DFT results

Formula, Space group, Case, Theory, Remark, Result
ordered Ge2.5Si0.5N4, "R-3m, no. 166", -, DFT (PBE), doubtful: it includes the strain energy of another functional's geometry, E_f -0.07 eV atom⁻¹
WTi2VO8, "C2/m, no. 12", -, DFT (PBE), -, net magnetization 0.23 μB per atom
Rb2PNO6, "Pm, no. 6", keeping the K2PNO6 lattice, HSE06@PBE, -, calculated band gap Eg 5.20 eV
BN, -, "sheet, uniaxial strain of +2.4% parallel to the shortest primitive vector, no Poisson relaxation", DFT (PBE), -, strain-induced change in total energy 13.49 meV/atom; uniaxial stress (tension positive) 6.512 N/m